Q: What does PBEsol give for chalcostibite CuSbS2 [Pnma]?
A: The formation energy from the elements is -0.28 eV atom⁻¹.
Experimentally, it has a formation enthalpy of -119 kJ/mol (298 K, EMF).

Q: What does B3LYP give for Tb3Fe5O12 [Ia-3d]?
A: The formation energy from the elements is -2.63 eV atom⁻¹.